{"compound": "Hf3Se2", "space_group": "#194", "method": "r2SCAN+rVV10", "shear modulus [GPa]": 80, "Young's modulus [GPa]": 201}
{"compound": "(10-11) LaRu3B2 surface", "space_group": "#191", "method": "r²SCAN", "surface energy [J/m2]": 1.90}
{"compound": "HgCd2Se3", "space_group": "#9", "method": "r²SCAN", "shear modulus [GPa]": 15, "Young's modulus [GPa]": 40}
{"compound": "TiCoSi", "space_group": "#62", "method": "GGA-PBEsol", "energy of formation [eV/atom]": -0.88}
{"compound": "(112) LaNiIn4 surface", "space_group": "#63", "method": "r²SCAN", "remark": "on (112), next to In, La and Ni", "barrier to splitting adsorbed N2 in r2SCAN [eV]": 1.78, "barrier to splitting gaseous N2 in r2SCAN [eV]": 0.94, "transition-state energy for splitting N2 in r2SCAN [eV]": 0.938}
{"compound": "Sn7SbO16", "space_group": "#71", "method": "r2SCANh", "net moment [μB/atom]": 0.00}
{"compound": "AgInAl4Se8", "space_group": "C2", "method": "r²SCAN", "bulk modulus [GPa]": 38}
{"compound": "CdIn2Te2Se2", "space_group": "#5", "method": "HSE06+D3", "computed least direct gap [eV]": 1.58, "computed band gap with spin-orbit coupling [eV]": 1.41, "density [g/cm³]": 5.85, "energy above competing phases [meV/atom]": 11}
{"compound": "MgBC", "space_group": "P-6m2", "system": "no spin", "method": "r²SCAN", "energy of formation [eV/atom]": -0.01}
{"compound": "Y2PtGe", "space_group": "#11", "method": "GGA-PBEsol", "energy of formation [eV/atom]": -1.11}
{"compound": "Ba2H2S", "space_group": "#164", "method": "r2SCAN+rVV10", "bulk modulus [GPa]": 37}
{"compound": "Ag2SnTe2Se", "space_group": "#36", "method": "r2SCAN+rVV10", "volume [Å³/atom]": 31.0}
{"compound": "TaNiAs", "space_group": "#62", "method": "r²SCAN", "net moment [μB/atom]": 0.00}
{"compound": "SrAu2Ga2", "space_group": "P4/nmm", "system": "(111) surface", "method": "r²SCAN", "work function [eV]": 3.66}
{"compound": "Sr2GeS4", "space_group": "#11", "method": "r2SCAN, without spin-orbit coupling, over all directions", "mean electron mass [m_e]": 1.00}
{"compound": "Ca8La8Co7PdNb8O48", "space_group": "#1", "method": "r2SCAN+U", "density [g/cm³]": 5.74, "energy above competing phases [meV/atom]": 21}
{"compound": "CrAsO4", "space_group": "Pnma", "method": "HSE", "computed band gap [eV]": 4.30}
{"compound": "AgAlCr4Te8", "space_group": "#216", "method": "HSE", "computed least direct gap [eV]": 0.51}
{"compound": "Ta3GaC", "space_group": "#63", "system": "temperature: 1600", "method": "PET-MAD, by classical dynamics", "mean linear thermal expansion from 300 K to 1600 K in dynamics under a universal potential [10⁻⁶/K]": 7.7}
{"compound": "ordered Ta0.75Nb0.25C", "space_group": "#221", "method": "r²SCAN", "energy of formation [eV/atom]": -0.68}
{"compound": "rock-salt PbTe", "space_group": "Fm-3m", "method": "r2SCAN+rVV10", "density [g/cm³]": 8.10, "energy above competing phases [meV/atom]": -283, "cohesive energy [eV/atom]": 3.27, "measured": "density 8.15 g/cm³ (altaite, natural mineral), cohesive energy 465 kJ/mol (heats of formation)"}
{"compound": "CdZn4Se5", "space_group": "I-4", "method": "r2SCAN+rVV10", "energy of formation [eV/atom]": -0.80}
{"compound": "K2ZnS2", "space_group": "#72", "method": "r²SCAN", "net moment [μB/atom]": 0.00}
{"compound": "HfTi3N", "space_group": "Pmn21", "system": "(010) surface", "method": "the study of adsorption in HSE06+D4 (starting from r2SCAN's structures)", "adsorption energy of H by HSE06+D4 [eV]": -1.30, "adsorption energy of N by HSE06+D4 [eV]": -3.10, "adsorption energy of H less that of N by HSE06+D4 [eV]": 1.80}